First-principles data

r²SCAN-D4/SMD//B3LYP-D4 predicts that the Si-O bond-breaking step in wet etching of SiO₂ (modeled by the Si(OH)₂F-OSiH₃ cluster) by liquid water (+6 explicit H2O, pure H2O, associative) (remark: this method missed its lab check; the change with temperature is unreliable) has a log10 of the Eyring rate constant per bond (s⁻¹) in pure water at 80 °C of 5.1 and a log10 of the Eyring rate constant per bond (s⁻¹) in pure water at 160 °C of 4.7.
LC-ωPBE-D3(BJ)/SMD//B3LYP-D4 predicts that the aqueous cleavage of the Ti-O bond of Ti(OH)F2-OTi(OH)3 (a cluster model of TiO2) by HF (3 further explicit waters, etchant at 1 mol/L, a path on which the metal first binds the new group) (remark: this method missed its lab check; the change with temperature is unreliable; rough, as its top isn't a saddle; the metal has fewer neighbors than in many solids, so may react far more easily than its film; the metal may hold too few waters; ωB97M-V's barriers on metals are below measured ones; forms with a further bridge, which can be much lower, were left out) has a log10(k_Eyring/s⁻¹) per bond at 80 °C with 1 mol/L etchant of 5.4.
PBE0-D3(BJ)/SMD//B3LYP-D4 predicts that the aqueous oxidation of the Si-Ge bond of Si(OH)-Ge at a corner of a ten-atom cage cut from silicon and capped with H, as on a (111) face, with Si elsewhere (a cluster model of SiGe) by H2O2 (1 M etchant, +3 explicit H2O, multi-step oxidation) (remark: this method missed its lab check; the change with temperature is unreliable; ωB97M-V's barriers for Ge and SiGe are far above those from measured etch rates) has a log10(k_Eyring/s⁻¹) per bond at 80 °C with 1 mol/L etchant of -1.0.
r²SCAN-D4/SMD//B3LYP-D4 gives Si-Si bond cleavage in Si(SiH₃)₂F-SiH₃ (a cluster model of silicon) by NH₂O⁻ in aqueous solution (explicit solvation by 3 further H2O, 1 mol dm⁻³ etchant, by an associative mechanism) (remark: this method missed its lab check; the change with temperature is unreliable; rough, as its top isn't a saddle) a log10(k_Eyring/s⁻¹) per bond at 80 °C with 1 mol/L etchant of 3.0.
ωB97M-V/SMD//B3LYP-D4 predicts that the aqueous oxidation of the Ge-Ge bond of GeH3-GeH3 (a cluster model of germanium) by H2O2 (3 additional explicit water molecules, 1 M etchant, single-step oxidation) (remark: this method missed its lab check; the change with temperature is unreliable; ωB97M-V's barriers for Ge and SiGe are far above those from measured etch rates) has a log10(k_Eyring/s⁻¹) per bond at 80 °C with 1 mol/L etchant of -13.9.
LC-ωPBE-D3(BJ)/SMD//B3LYP-D4 predicts that the aqueous cleavage of the Si-O bond of Si(OH)3-OH by HF (4 further explicit waters, etchant at 1 mol/L, associative path) (remark: this method missed its lab check; the change with temperature is unreliable) has a log10(k_Eyring/s⁻¹) per bond at 80 °C with 1 mol/L etchant of 1.8.
r²SCAN-D4/SMD//B3LYP-D4 predicts that the oxidation of the Si–Ge bond in the SiGe cluster model SiF₃-Ge(GeH₃)₃ by HO₂⁻ in water (1 M etchant, +3 explicit H2O, multi-step oxidation) (remark: this method missed its lab check; the change with temperature is unreliable; another path, with a much lower barrier, may be taken instead; ωB97M-V's barriers for Ge and SiGe are far above those from measured etch rates) has a log10(k_Eyring/s⁻¹) per bond at 80 °C with 1 mol/L etchant of 7.9.
r²SCAN-D4/SMD//B3LYP-D4 predicts that the aqueous oxidation of the Si-Si bond of SiH(SiH3)2-SiH3 (a cluster model of silicon) by H2O2 with HCl (3 further explicit waters, etchant at 1 mol/L, its parts already together, one-step oxidation) (remark: this method missed its lab check; the change with temperature is unreliable; another saddle is lower in this method) has a log10 of the pseudo-first-order Eyring rate constant per bond in s⁻¹ at 80 °C and 1 mol/L preassociated etchant of -2.9.
r²SCAN-D4/SMD//B3LYP-D4 predicts that the aqueous oxidation of the Si-Ge bond of SiH2(GeH3)-GeH3 (a cluster model of SiGe) by HO2⁻ (2 further explicit waters, etchant at 1 mol/L, multistep oxidation) (remark: this method missed its lab check; the change with temperature is unreliable; ωB97M-V's barriers for Ge and SiGe are far above those from measured etch rates) has a log10(k_Eyring/s⁻¹) per bond at 80 °C with 1 mol/L etchant of 6.6.
r²SCAN-D4/SMD//B3LYP-D4 gives HF₂⁻-mediated Ta–O bond scission in the Ta₂O₅ model cluster TaO(OH)₂-OTaO(OH)₂ in water (explicit solvation by 4 further H2O, 1 mol dm⁻³ etchant, mechanism in which the metal first coordinates the new ligand) (remark: this method missed its lab check; the change with temperature is unreliable; the metal has fewer neighbors than in many solids, so may react far more easily than its film; the metal may hold too few waters; ωB97M-V's barriers on metals are below measured ones; forms with a further bridge, which can be much lower, were left out) a log10(k_Eyring/s⁻¹) per bond at 80 °C with 1 mol/L etchant of 4.9.
ωB97M-V/C-PCM//B3LYP-D4 predicts that the Si etch reaction in which HF₂⁻(aq) accompanied by NH₄⁺(aq) cleaves the Si-Si bond of the model cluster Si(SiH₃)₃-SiH₃ (3 additional explicit water molecules, 1 M preassociated etchant, direct pathway without adduct formation) (remark: this method missed its lab check; the change with temperature is unreliable) has a log10 of the pseudo-first-order Eyring rate constant per bond in s⁻¹ at 80 °C and 1 mol/L preassociated etchant of -9.8.
ωB97M-V/C-PCM//B3LYP-D4 predicts that the aqueous cleavage of the Ge-Ge bond of Ge(OH)3-GeH3 (a cluster model of germanium) by F⁻ with NH4⁺ (3 further explicit waters, etchant at 1 mol/L, its parts already together, associative path) (remark: this method missed its lab check; the change with temperature is unreliable; ωB97M-V's barriers for Ge and SiGe are far above those from measured etch rates) has a log10 of the pseudo-first-order Eyring rate constant per bond in s⁻¹ at 80 °C and 1 mol/L preassociated etchant of -6.9.
LC-ωPBE-D3(BJ)/SMD//B3LYP-D4 predicts that the Si-Si bond of SiF-Si at a corner of an H-terminated ten-atom silicon cluster (a (111) surface model), oxidized by H₂O₂ in the presence of NH₃ in water (3 additional explicit water molecules, 1 M preassociated etchant, stepwise oxidation) (remark: this method missed its lab check; the change with temperature is unreliable) has a log10 of the pseudo-first-order Eyring rate constant per bond in s⁻¹ at 80 °C and 1 mol/L preassociated etchant of 3.1.
ωB97M-V/C-PCM//B3LYP-D4 gives the aqueous cleavage of the Si-C bond of Si(CH3)(OH)2-CH3 (a cluster model of a low-k organosilicate) by OH⁻ (3 further explicit waters, etchant at 1 mol/L, associative path) (remark: this method missed its lab check; the change with temperature is unreliable; B3LYP-D4 and ωB97M-V disagree, so the saddle may be misplaced) a log10(k_Eyring/s⁻¹) per bond at 80 °C with 1 mol/L etchant of -7.1.
LC-ωPBE-D3(BJ)/SMD//B3LYP-D4 gives the aqueous cleavage of the Si-O bond of SiH2(SiH3)-OH (a cluster model of silicon) by water (helped by H3PO4) (explicit solvation by 3 further H2O, 1 mol dm⁻³ etchant, by an associative mechanism) (remark: this method missed its lab check; the change with temperature is unreliable) a log10(k_Eyring/s⁻¹) per bond at 80 °C with 1 mol/L etchant of 2.7 and a log10(k_Eyring/s⁻¹) per bond at 160 °C with 1 mol/L etchant of 2.9.
PBE0-D3(BJ)/SMD//B3LYP-D4 gives Si–Ge bond cleavage in SiH₃-GeH₃ (SiGe cluster model) by HF₂⁻ and NH₄⁺ in aqueous solution (microsolvated by 3 additional H2O, c(preassociated etchant) = 1 mol/L, associative path) (remark: this method missed its lab check; the change with temperature is unreliable; rough, as its top isn't a saddle; ωB97M-V's barriers for Ge and SiGe are far above those from measured etch rates) a log10 of the pseudo-first-order Eyring rate constant per bond in s⁻¹ at 80 °C and 1 mol/L preassociated etchant of -1.5.